First-principles data

| formula | space group | theory | B0 [GPa] |
|---|---|---|---|
| WMo2STe2Se3 | Cm | rVV10 | 46 |
| Au1 V1 | P2/m, #10 | SevenNet-l3i5 (machine-learned potential) | 166 |